MEAM (force field) gives wurtzite AlN ([0001] axis strained by +2%, remaining dimensions unchanged) an energy relative to the unstrained cell of 4.583 meV/atom and a uniaxial stress, positive in tension of 6.973 GPa.

rVV10 gives gamma-GaSe in No. 160 (biaxially strained by +1.5% in the (0001) plane, cell otherwise fixed) an energy relative to the unstrained cell of 3.783 meV/atom and a mean in-plane stress, positive in tension of 1.522 GPa.

PBEsol predicts that GaAl₃As₄ in No. 38 (uniaxial [100] strain of +3%) has an energy relative to the unstrained cell of 6.462 meV/atom and a uniaxial stress, positive in tension of 2.998 GPa.

WC predicts that GeSiO₄ in No. 65 (+3% equibiaxial strain in (001)) has an energy relative to the unstrained cell of 19.06 meV/atom and a mean in-plane stress, positive in tension of 11.08 GPa.

PET-MAD-S 1.6 (machine-learned potential) gives orthorhombic perovskite BaTiO₃ (-2.4% equibiaxial strain in (001)) an energy relative to the unstrained cell of 16.41 meV/atom and a mean in-plane stress, positive in tension of -8.836 GPa.

rigid-ion Morse (force field) predicts that MgZnO2 in R-3m (-1.6% biaxial strain in the (0001) plane) has an energy relative to the unstrained cell of 5.744 meV/atom and a mean in-plane stress, positive in tension of -6.353 GPa.

SevenNet-l3i5 (machine-learned potential) predicts that Si9C in Imm2 (+2.25% shear strain between [001] and [010]) has an energy relative to the unstrained cell of 1.740 meV/atom and a shear stress of 1.351 GPa.

PET-OMat-S (machine-learned potential) gives Pt₃NiSi₄ in No. 6 (+1% equibiaxial strain in (010)) an energy relative to the unstrained cell of 1.626 meV/atom and a mean in-plane stress, positive in tension of 1.765 GPa.